DFT results

Measurements on unstrained GeMn3 (phase not stated) find a band gap of 0 eV (a metal, no gap). HSE06 gives GeMn$_3$ (space group Pm$\bar{3}$n) (at the lattice parameters of Mo$_3$Ge) a calculated VBM–CBM gap of 0.00 eV.
In the lab, unstrained AuSn (B8_1, P63/mmc) shows a band gap of 0 eV (a metal, no gap). HSE06 gives yuanjiangite (AuSn) (+2% (0001) biaxial strain, out-of-plane dimension fixed) a calculated VBM–CBM gap of 0.00 eV.
rVV10 predicts that C8H10N2O6 (space group P1) (remark: doubtful: the cell isn't fully relaxed) has a calculated VBM–CBM gap of 2.68 eV.
HSE06 gives C$_4$LaSi$_4$ (space group P$\bar{6}$m2) a calculated VBM–CBM gap of 0.00 eV.
GLLB-SC predicts that Ga$_2$Mg$_3$P$_4$ (space group C2/c) (at 6 gigapascals) has a calculated VBM–CBM gap of 1.47 eV.
PBEsol gives ordered In$_{0.6}$Al$_{0.4}$P$_{0.6}$As$_{0.4}$ (space group R3m) (at 1 gigapascals) a calculated VBM–CBM gap of 0.70 eV.
SCAN+rVV10 predicts that AlFe$_2$Ir$_2$SnTi$_2$ (space group P$\bar{4}$m2) has a calculated VBM–CBM gap of 0.00 eV.
HSE06 gives MgSe$_3$Sr$_2$ (space group P$\bar{3}$m1) a calculated VBM–CBM gap of 3.07 eV.
DD-r2SCANH gives Cs$_2$H$_6$Si (space group Fm$\bar{3}$m) a calculated VBM–CBM gap of 4.70 eV.